Simulation summary

formula & theory & remark & activation barrier from the adsorbed reactant [eV] \\
\hline
the reaction Nb(CH3)3Cl* → Nb(CH3)3* + Cl* on Si-terminated NbSi2(10-12) & rev-vdW-DF2 & this method missed its lab check; the barrier may be far too high, as the path may not begin at the reactant's lowest pose & 0.39 \\